[optB86b-vdW] spinel Sn₃N₄ (space group Fd3̄m): calculated band gap = 0.35 eV [measured: band gap 1.55 eV (γ, spinel)]
[HSEsol] AlI₃ (space group P2₁/c): calculated band gap = 4.13 eV
[HSE06+D3] Tm₂CdS₄ thiospinel (remark: 4f levels left out): calculated band gap = 2.10 eV [measured: optical gap 2.4 eV (spinel, approximate, optical absorption)]
[r2SCANh] Na₂WO₄ (space group Fd3̄m): calculated band gap = 6.67 eV